We ran r²SCAN on a substitutional gallium impurity at the silicon site (GaSi) in U₄Re₇Si₆ (space group Im3̄m) (substitution level 1/12) and found that its near-Fermi-level density of states (DOS, window half-width ≈ 0.4 eV) is 0.804 states/eV per atom.

We ran r²SCAN-L on BaWO₃ (space group Pm3̄m) and found that its near-Fermi-level density of states (DOS, window half-width ≈ 0.4 eV) is 0.374 states/eV per atom.

We ran PBEsol on Ir₉FeSn₈ (space group C2/m) (dopants on nearby sites) and found that its near-Fermi-level density of states (DOS, window half-width ≈ 0.4 eV) is 0.517 states/eV per atom, its spin polarization near the Fermi level is -3.43 %, its total spin magnetic moment of the cell is 7.238 μ_B, its largest atomic spin magnetic moment is 3.005 μ_B and its pairwise interaction energy ΔE_int (positive = repulsive) is -0.142 eV.

We ran HSEsol on a substitutional gallium impurity at the indium site (GaIn) (site 1 of 2) in Sr₉In₃O₂ (space group P3̄) (substitution level 1/9) and found that its near-Fermi-level density of states (DOS, window half-width ≈ 0.4 eV) is 0.706 states/eV per atom.

When Ca₆Au₅Cu (space group Cmmm) is calculated with HSE06, the near-Fermi-level density of states (DOS, window half-width ≈ 0.4 eV) is 0.574 states/eV per atom.

When TiAu₄Zn₃ (space group P4/mmm) is calculated with r²SCAN, the near-Fermi-level density of states (DOS, window half-width ≈ 0.4 eV) is 0.463 states/eV per atom.

We ran r²SCAN+D3(BJ) on Y₆Cu₂ZnAg₃ (space group I4mm) and found that its near-Fermi-level density of states (DOS, window half-width ≈ 0.4 eV) is 0.681 states/eV per atom.

We ran r²SCAN+SOC on neutral vanadium on the gallium site (site 1 of 2) in V₁₂Ga₃Sn (space group Pmmm) (32 atoms per supercell) and found that its near-Fermi-level density of states (DOS, window half-width ≈ 0.4 eV) is 1.218 states/eV per atom.

When gersdorffite-P213 (nickel arsenic sulfide) is calculated with HSE06, the near-Fermi-level density of states (DOS, window half-width ≈ 0.4 eV) is 0.398 states/eV per atom.

We ran PBEsol on a neutral Mo vacancy (site 2 of 2) in Mo2ZnO4 (space group P-1) (42-atom cell) and found that its near-Fermi-level density of states (DOS, window half-width ≈ 0.4 eV) is 0.289 states/eV per atom.

We ran HSE06 on a substitutional mercury impurity at the indium site (HgIn) (site 1 of 2) in Pd₃InAs (space group P1) (substitution level 1/6) and found that its near-Fermi-level density of states (DOS, window half-width ≈ 0.4 eV) is 0.298 states/eV per atom.

When a substitutional antimony impurity at the aluminum site (Sb_Al) in 211 MAX phase vanadium aluminum carbide (substitution level 1/8) is calculated with HSE06, the near-Fermi-level density of states (DOS, window half-width ≈ 0.4 eV) is 0.418 states/eV per atom.

We ran r²SCAN on neutral nickel on the tin site (NiSn) (next to 7 Ni) in Ni₇Sn₈ (space group P2/m) (30 atoms per supercell) and found that its near-Fermi-level density of states (DOS, window half-width ≈ 0.4 eV) is 0.522 states/eV per atom.

When Hf₃NbTi₂C₆ (space group C2/m) is calculated with mTASK, the near-Fermi-level density of states (DOS, window half-width ≈ 0.4 eV) is 0.157 states/eV per atom.

When a neutral cobalt vacancy defect (VCo) in HfCoAl₅ (space group P4/mmm) (28 atoms per supercell) is calculated with r²SCAN, the near-Fermi-level density of states (DOS, window half-width ≈ 0.4 eV) is 0.338 states/eV per atom.

We ran r²SCAN on a neutral Te-on-Ti antisite in ZrTiSe3Te (space group P3m1) (54-atom cell) and found that its near-Fermi-level density of states (DOS, window half-width ≈ 0.4 eV) is 0.248 states/eV per atom.

We ran PBEsol on Ti₄TaRu₃Cu₂ (space group Cm) and found that its near-Fermi-level density of states (DOS, window half-width ≈ 0.4 eV) is 0.683 states/eV per atom.

We ran LDA (VWN) on a substitutional gold impurity at the vanadium site (Au_V) (12-fold site) in V₃B₂ (space group P4/mbm) (substitution level 1/18) and found that its near-Fermi-level density of states (DOS, window half-width ≈ 0.4 eV) is 0.451 states/eV per atom.

We ran SOGGA on neutral carbon in an interstitial position (Cᵢ) in HfZr₁₂Zn₃ (space group P4/mmm) (32 atoms per supercell) and found that its near-Fermi-level density of states (DOS, window half-width ≈ 0.4 eV) is 1.013 states/eV per atom.

We ran r²SCAN+SOC on Ba₂AuTe₂F₂ (space group P4̄m2) and found that its near-Fermi-level density of states (DOS, window half-width ≈ 0.4 eV) is 0.410 states/eV per atom.

We ran HSE06 on a neutral antimony vacancy defect (VSb) in Sn₃Sb₂As (space group I4/mmm) (30 atoms per supercell) and found that its near-Fermi-level density of states (DOS, window half-width ≈ 0.4 eV) is 0.398 states/eV per atom.

We ran r²SCAN on Hg substituting for Ga in Hf2Zn2Ga (space group P4/mbm) (1 in 6) and found that its near-Fermi-level density of states (DOS, window half-width ≈ 0.4 eV) is 0.404 states/eV per atom.

We ran HSE12s on TiV₅Sb₂ (space group P4̄m2) and found that its near-Fermi-level density of states (DOS, window half-width ≈ 0.4 eV) is 0.601 states/eV per atom.

We ran PBEsol on a neutral gold vacancy defect (VAu) in Ba₂PdAuAl₄ (space group Amm2) (32 atoms per supercell) and found that its near-Fermi-level density of states (DOS, window half-width ≈ 0.4 eV) is 0.536 states/eV per atom.

We ran WC on D022 VAl3 (space group I4/mmm) and found that its near-Fermi-level density of states (DOS, window half-width ≈ 0.4 eV) is 0.302 states/eV per atom.

We ran rVV10 on I substituting for Te (3-fold site) in In3Te4 (space group R-3m) (1 in 16) and found that its near-Fermi-level density of states (DOS, window half-width ≈ 0.4 eV) is 0.318 states/eV per atom.

We ran PBEsol on neutral titanium on the silicon site (TiSi) (site 8 of 8) in Zr₂Ti₅NiSi₈ (space group Pm) (32 atoms per supercell) and found that its near-Fermi-level density of states (DOS, window half-width ≈ 0.4 eV) is 0.617 states/eV per atom.

We ran HSE06 on a substitutional palladium impurity at the gold site (PdAu) in La₂AuIn₈ (space group P4/mmm) (substitution level 1/4) and found that its near-Fermi-level density of states (DOS, window half-width ≈ 0.4 eV) is 0.361 states/eV per atom.

We ran PBEsol on a substitutional yttrium impurity at the gold site (YAu) in Nb₃Au₂ (space group I4/mmm) (substitution level 1/10) and found that its near-Fermi-level density of states (DOS, window half-width ≈ 0.4 eV) is 0.710 states/eV per atom.

We ran PBEsol on Fe substituting for Cu in La2CuO4 (space group Cmce) (1 in 4) and found that its near-Fermi-level density of states (DOS, window half-width ≈ 0.4 eV) is 0.193 states/eV per atom, its spin polarization near the Fermi level is -34.25 %, its total spin magnetic moment of the cell is 3.805 μ_B and its largest atomic spin magnetic moment is 2.947 μ_B.

When CaMgCu (space group P4/nmm) is calculated with PBEsol, the near-Fermi-level density of states (DOS, window half-width ≈ 0.4 eV) is 0.577 states/eV per atom, the GH is 21.34 GPa, the E_VRH is 54.75 GPa, the C11 is 62.87 GPa, the C12 is 31.84 GPa and the C13 is 31.03 GPa.

When P substituting for In in AgInSe2 (space group R-3m) (1 in 7) is calculated with TM, the near-Fermi-level density of states (DOS, window half-width ≈ 0.4 eV) is 0.157 states/eV per atom.